r2SCAN predicts that La2Al3Sn [P6/mmm] has an atomic volume of 26.3 Å^3/atom.